DFT results

aqueous conversion of [Fe(C5H7O2)(H2O)4]⁺ (octahedral, quintet, ligand bound by 2 carbonyl O) to [Fe(C5H7O2)(H2O)3]⁺ (trigonal bipyramidal, quintet, ligand bound by 2 carbonyl O), balanced by liquid water; ligand, in any protonation state: acetylacetonate by LC-ωPBE-D3(BJ)/SMD//B3LYP-D4 with no outer waters (remark: not checked against measurements) -> Gibbs energy change under standard-state conditions at 25 °C 8.6 kJ/mol
ZnO (wurtzite), Be content 8.33% of cation sites, (0001) film at -1% biaxial strain, one quasi-random Zn44Be4O48 cell by PBEsol (remark: not checked against measurements) -> lattice parameter a 3.150 Å, unit-cell dimension along the c axis 5.189 Å
amorphous Hf2Si2O5N2 network, reaction Si-N + NH3 → Si-NH2 + H-N of one molecule with one Si-N bond, at one 1.78 Å bond picked for a low transition state and for a low product, with the attacked Si bonded to 3 O and 1 N, and the leaving N to 3 Si at angles of 116° and 120° to the bond by rev-vdW-DF2 on r2SCAN+rVV10 geometries (remark: the same calculation in r2SCAN+rVV10 missed its lab check on reaction energies; a learned potential made the glass; other bonds change too; the search is unsure in glasses with a metal) -> ΔEr with respect to the isolated gas molecule and the empty glass host (exothermic if < 0) -1.19 eV
initially clean Ni(111) after adsorption of 19.2 S atoms per nm², reaction H2S(g) → S(surface) + H2(g), 0.62 nm² cell by r2SCAN+rVV10 (remark: this method missed its lab check; a rebuilt layer, which a real surface needn't reach; its electronic state is in doubt) -> average ΔE of reaction over the coverage range from zero to the present coverage -1.08 eV
InAs (space group F-43m) doped with 6.6×10²⁰ cm⁻³ Se occupying 3.7% of the As sublattice, periodic array of neutral dopants, at the undoped r2SCAN+rVV10 lattice, no spin-orbit coupling by HSE06 on r2SCAN geometries (remark: not checked against measurements) -> n/ND 1, calculated EC − EV of the undoped host 0.394 eV
alpha-Al2O3 [R-3c], C on O's site next to a vacancy of O, in its lowest form at each charge by DD-r2SCAN (remark: not checked against measurements) -> relaxation volume at charge +2, Fermi level at the top of the valence band 4.3 Å3, V_rel (q = +2, EF = CBM) 20.4 Å3, strain derivative of the defect formation energy, dE_f/dε, for biaxial tension in the (001) plane, q = +2, EF at the VBM -57 meV/%, rate of change of the formation energy with uniaxial-stress tensile strain along [100], q = +2, Fermi energy at the valence band edge, lowest value over orientations -91 meV/%, maximum strain derivative of the defect formation energy over orientations, uniaxial tension along [100], charge state +2, Fermi level at the VBM 34 meV/%
RuOCl3⁺ formation from gas-phase RuOCl4 (e⁻ + RuOCl4 → RuOCl3⁺ + Cl + 2e⁻) by PBE0-D3(BJ)//ωB97X-D3(BJ) (remark: not checked against measurements) -> thermochemical onset at 0 K 11.18 eV
O/Pt(111), 2.1 O atoms/nm², most stable site by rev-vdW-DF2 (remark: this method missed its lab check on pure metals) -> oxygen chemisorption energy (gas reference: H2O minus H2, exothermic negative) 1.07 eV